DFT results

crystal; symmetry; case; method; remark; ionization potential (IP) [eV]
ErSeI; Pmmn, orthorhombic; atomically thin sheet, 2-layer; r2SCAN+D3(BJ); not the ground state; 6.47